r2SCAN+rVV10 gives TiSn3O5 (P21/c) a density of 5.81 g/cm3, a formation energy with respect to competing phases of 66 meV per atom, an energy of cohesion of 5.32 eV per atom and a density of states at the Fermi energy of 0.01 per eV per atom.